First-principles data

Compound; Space group; Theory; Result
ScGe3B3; R3m, #160; PET-OMat-S (machine-learned potential); stiffness matrix element C44 19.27 GPa
IrRhAl2; P4/mmm, #123; PET-OMat-S (machine-learned potential); "stiffness matrix element C44 116.3 GPa; Poisson's ratio (Hill) 0.293; longitudinal wave velocity of the polycrystalline aggregate 5.658 km/s; polycrystalline shear wave velocity 3.063 km/s; elastic Debye temperature θD 426.4 K"